With GGA-PBEsol, we obtain for Si substituting for B in calcite-type GaBO3 (R-3c) (1 in 8) a ΔE_sub of 2.59 eV.